Calculated properties

crystal, symmetry, system, experimental value, method, remark, result
AsTe, "Fm-3m, cubic", -1% (111) biaxial strain, -, LDA, doubtful, density of states within about 0.2 eV of the Fermi level 0.528 states/eV per atom; mean Fermi velocity 14.85 10⁵ m/s
Li₂I₃, "R-3c, rhombohedral", -, -, WC, -, density of states within about 0.2 eV of the Fermi level 1.040 states/eV per atom
MnPd₂Ge, "Fm-3m, cubic", at the lattice parameters of MnCo₂Ge, -, PBEsol, -, density of states within about 0.2 eV of the Fermi level 0.541 states/eV per atom; mean Fermi velocity 4.870 10⁵ m/s; spin polarisation near the Fermi level -34.00 %; largest spin moment on one atom 3.245 μB
C15 ZrV₂, -, -, -, PBEsol, -, density of states within about 0.2 eV of the Fermi level 1.867 states/eV per atom
AuCdSn₂, "P-3m1, trigonal", +3% (10-10) biaxial strain, -, PBEsol, -, "density of states within about 0.2 eV of the Fermi level 0.372 states/eV per atom; energy relative to the unstrained cell 9.629 meV/atom; mean in-plane stress, positive in tension 2.294 GPa"
SiC, P63/mmc, -, -, r²SCAN, -, density of states within about 0.2 eV of the Fermi level 0.074 states/eV per atom
YGa₃B₃, "R3m, rhombohedral", -, -, r²SCAN, -, density of states within about 0.2 eV of the Fermi level 0.249 states/eV per atom
NiAg2Al5, Pmm2, -, -, PBE, -, density of states within about 0.2 eV of the Fermi level 0.359 states/eV per atom
ThIrCd, P-62m, -, -, r²SCAN, -, density of states within about 0.2 eV of the Fermi level 0.713 states/eV per atom
Cu₂AgSn, "Fm-3m, cubic", at the lattice parameters of Cu₂NiSn, -, LDA, -, density of states within about 0.2 eV of the Fermi level 0.184 states/eV per atom; mean Fermi velocity 13.81 10⁵ m/s
LiCuSn2, P-3m1, -, -, PBEsol, -, density of states within about 0.2 eV of the Fermi level 0.346 states/eV per atom; mean Fermi velocity 9.208 10⁵ m/s
PbSi3, Fmm2, -, -, optB88-vdW, doubtful, density of states within about 0.2 eV of the Fermi level 0.069 states/eV per atom
ReMn₃Zn₄, "P4/mmm, tetragonal", -, -, PBE, -, density of states within about 0.2 eV of the Fermi level 0.538 states/eV per atom; spin polarisation near the Fermi level -23.31 %; largest spin moment on one atom 3.087 μB
Sc₃AlC, "Pm-3m, cubic", at the lattice parameters of Ti₃AlC, -, PBEsol, doubtful, density of states within about 0.2 eV of the Fermi level 0.266 states/eV per atom
NaFeO₂, "R-3m, rhombohedral", -, "NaFeO2 (β, Pna21): ordered moment 4.2 μB (for Fe, 290 K)", LDA, -, density of states within about 0.2 eV of the Fermi level 0.867 states/eV per atom; mean Fermi velocity 0.515 10⁵ m/s; spin polarisation near the Fermi level -100 %; largest spin moment on one atom 0.848 μB
alpha-Fe, -, -, "ordered moment 2.175 μB (α, for Fe, 300 K, spin moment)", r²SCAN, -, density of states within about 0.2 eV of the Fermi level 0.736 states/eV per atom; mean Fermi velocity 4.556 10⁵ m/s; spin polarisation near the Fermi level -66.32 %; largest spin moment on one atom 2.816 μB
PbSi3C2Ge2, P3m1, -, -, GFN1-xTB (tight binding), -, density of states within about 0.2 eV of the Fermi level 0.210 states/eV per atom
Pb₃C₂Ge, "I-4m2, tetragonal", -, -, PBE, -, density of states within about 0.2 eV of the Fermi level 0.249 states/eV per atom
VMoSi₄, "Cmmm, orthorhombic", -, -, PBE, -, density of states within about 0.2 eV of the Fermi level 0.358 states/eV per atom
RuTiS4, Cmmm, -, -, r²SCAN, -, density of states within about 0.2 eV of the Fermi level 0.553 states/eV per atom
WPt₂, "Immm, orthorhombic", -, -, PBEsol, -, density of states within about 0.2 eV of the Fermi level 0.548 states/eV per atom; mean Fermi velocity 5.708 10⁵ m/s
InGa₃N₂As₂, "Pm, monoclinic", -, -, MS2, -, density of states within about 0.2 eV of the Fermi level 0.105 states/eV per atom
RuCo₂Si₆, "P-3m1, trigonal", "+3% strain along the [0001] axis, no transverse cell relaxation", -, PBE, -, density of states within about 0.2 eV of the Fermi level 0.350 states/eV per atom
KGaHg₂, "F-43m, cubic", at the lattice parameters of KIn₂Ga, -, SCAN, -, density of states within about 0.2 eV of the Fermi level 0.441 states/eV per atom; mean Fermi velocity 8.442 10⁵ m/s
RhCoPt₂, "C2/m, monoclinic", "+2% strain along the [001] axis, no transverse cell relaxation", -, PBEsol, -, "density of states within about 0.2 eV of the Fermi level 1.429 states/eV per atom; mean Fermi velocity 2.932 10⁵ m/s; spin polarisation near the Fermi level -16.97 %; largest spin moment on one atom 2.014 μB; energy relative to the unstrained cell 7.183 meV/atom; uniaxial stress, positive in tension 8.007 GPa"
RuNiCo₂, "P4/mmm, tetragonal", 6 GPa, -, revPBE, -, density of states within about 0.2 eV of the Fermi level 1.597 states/eV per atom; spin polarisation near the Fermi level -7.14 %; largest spin moment on one atom 1.619 μB
TiTa₂NbC₄, "P2/m, monoclinic", -, -, r2SCAN+rVV10, -, density of states within about 0.2 eV of the Fermi level 0.327 states/eV per atom
NbMoS₄, "P2/m, monoclinic", -, -, r2SCAN+rVV10, -, density of states within about 0.2 eV of the Fermi level 0.499 states/eV per atom
CoSi, "P4/mmm, tetragonal", -, -, PBEsol, -, density of states within about 0.2 eV of the Fermi level 0.546 states/eV per atom; spin polarisation near the Fermi level -8.90 %; largest spin moment on one atom 0.450 μB
RuCoNi₂, "Cc, monoclinic", "+2.4% strain along the [100] axis, no transverse cell relaxation", -, r²SCAN, -, density of states within about 0.2 eV of the Fermi level 1.066 states/eV per atom; spin polarisation near the Fermi level -42.22 %; largest spin moment on one atom 2.005 μB
HfNi₅, "F-43m, cubic", strained +4.5% in shear between [110] and [001], -, PBEsol, "doubtful: the k-mesh, or the interpolation on it, may be too coarse", density of states within about 0.2 eV of the Fermi level 1.101 states/eV per atom
TaWMoP3, Amm2, -, -, r²SCAN, -, density of states within about 0.2 eV of the Fermi level 0.419 states/eV per atom